Simulation summary

InGaZnO₄ in the amorphous phase, In atom (neighbours O at 2.03, 2.08, 2.11 and 2.21 Å; nearest metal Ga at 2.95 Å; 2.33 Å from the defect) at an O vacancy (charge +1; the missing O was bonded to 1 In and 2 Ga; nearest metals Ga at 2.2 Å, In at 2.3 Å, Ga at 2.9 Å, In at 2.9 Å and Zn at 3.6 Å); HSE06 on r²SCAN geometries (remark: not checked against measurements; a learned potential made the glass; this method's Ga and In couplings were 30 to 70% too small in two measured radicals; the isotropic part lacks core polarization; this form is never the stable one in HSE06); ¹¹⁵In isotropic hyperfine coupling constant: 1878 MHz; principal value of A(¹¹⁵In) with the smallest magnitude: 1804 MHz; principal hyperfine parameter Aii of ¹¹⁵In (second largest in magnitude): 1816 MHz; ¹¹⁵In hyperfine interaction along the principal axis of strongest coupling: 2012 MHz